Computed values

compound	symmetry	system	theory	remark	result
intermetallic TiTaNbMn3	I4/mmm, No. 139	-	GAM	-	N(E) within ~0.4 eV of EF 0.655 states/eV per atom; degree of spin polarisation around EF -34.63 %; maximum site-projected spin moment 0.614 Bohr magnetons
ordered Hf0.125Zr0.875N	C2/m, No. 12	-	HSE06	-	N(E) within ~0.4 eV of EF 0.286 states/eV per atom
Na5PuO6	C2/m	neutral Na vacancy (site 2 of 3), 36-atom cell	LDA+U	-	total magnetic moment per cell 4 Bohr magnetons; maximum site-projected spin moment 1.323 Bohr magnetons
intermetallic Rh4CuNi3Al4	Amm2, No. 38	-	vdW-DF	-	N(E) within ~0.4 eV of EF 0.658 states/eV per atom
strontium titanium oxide Sr3TiO5	I4/mcm, No. 140	Zr on the Ti site, substituted fraction x = 1/4	r2SCAN50	-	computed largest gap near EF 7.860 eV; computed gap between the highest occupied and lowest unoccupied levels 7.860 eV
intermetallic LaCuIn(10-10)	P-62m, No. 189	12.9 Å thick film	HSE06	doubtful: it includes the strain energy of another functional's geometry	surface energy σ 1.09 J m⁻²
rubidium zirconium bromide Rb2ZrBr6	Fm-3m, No. 225	(111) face, 12.3 Å thick film	HSE06	-	computed minimum direct energy gap 4.043 eV
barium scandium tin oxide Ba3ScSn2O9	P-3m1, No. 164	F on the O site (next to 2 Sn), substituted fraction x = 1/18	HSE06	-	N(E) within ~0.4 eV of EF 0.415 states/eV per atom
intermetallic Zr3Ti2Ag(110)	P4/mmm, No. 123	10.8 Å thick film	EAM (force field)	-	surface energy σ 1.47 J m⁻²
nickel niobium oxide NiNbO4	C2/m, No. 12	(001) face, 6.1 Å thick film	r2SCAN	-	ionization potential (IP) 6.87 eV
palladium cadmium phosphide Pd5CdP	P4/mmm, No. 123	Se on the P site, substituted fraction x = 1/4	PBEsol	-	substitutional energy 1.32 eV
CCrN2Ti2	Immm, No. 71	-	r2SCAN	-	ΔHf -1.29 eV atom⁻¹
copper cobalt nickel sulfide CuCoNiS4	Imma, No. 74	neutral Cu vacancy, 28-atom simulation cell, with respect to the elemental phases	optB88-vdW	doubtful: it includes the strain energy of another functional's geometry	defect formation energy 1.10 eV
titanium nickel gallium nitride Ti4NiGaN2	P-6m2, No. 187	In on the Ga site, substituted fraction x = 1/4	HSE06	-	N(E) within ~0.4 eV of EF 0.437 states/eV per atom
AlB2-type B2Sc	P6/mmm, No. 191	Ru on the Sc site, substituted fraction x = 1/8	TM	-	N(E) within ~0.4 eV of EF 0.210 states/eV per atom
intermetallic FePt2(10-10)	P6_3/mmc, No. 194	14.9 Å thick film	PBEsol	-	computed E_gap 0.00 eV